Computed values

Within DFT (PBEsol), ordered RaSr₀.₅Ca₀.₅ (P4/mmm) is found to have a volume of 55.9 Å³ per atom.
SrIrAs (P2₁3) was studied in r2SCAN+rVV10, where its volume equals 23.0 Å³ per atom.
Within DFT (r2SCAN), Na₄CaIn₂ (C2/m) is found to have a volume of 29.3 Å³ per atom.
TmPS (Pnma) was studied in DFT (r2SCAN), where its volume equals 19.0 Å³ per atom.